Computed values

GGA-PBEsol run on InBiO2 (P6_3/mmc, hexagonal), (11-20) plane strained biaxially by -3.6% (remark: doubtful) finished: strain-induced change in total energy = 29.66 meV per atom